First-principles data

Al2 Be1 N4 Si1 (I-42m, tetragonal) was studied in DFT-r2SCAN, where its computed energy gap equals 4.04 eV.

Within DFT-HSE06, Cl4 Cs6 F30 O1 Re1 Ta5 (P1, triclinic) is found to have a computed energy gap of 2.92 eV.